DFT results

PBEsol on r2SCAN geometries run on TiN (Fm-3m), solute Pd atoms, Δμ_i ≤ 0 and vacancy E_f ≥ 0 as the only bounds on the rich limits, no limits from other compounds (remark: not checked against measurements) finished: Ti-rich equilibrium activation enthalpy of interstitial diffusion, with its most stable site as the zero of energy = 6.71 eV, N-rich equilibrium activation enthalpy of interstitial diffusion, with its most stable site as the zero of energy = 8.06 eV